Computed values

r2SCAN with spin–orbit coupling run on V₂Ni₃Rh₃ (Pmmm, orthorhombic) finished: orbital magnetic moment of vanadium with spins along the b axis = -0.014 Bohr magnetons, orbital moment of V for c-axis magnetisation = -0.007 Bohr magnetons
DFT (r2SCAN) run on Mg₂InAlF₈ (C2/m, monoclinic) finished: bulk elastic modulus = 37 GPa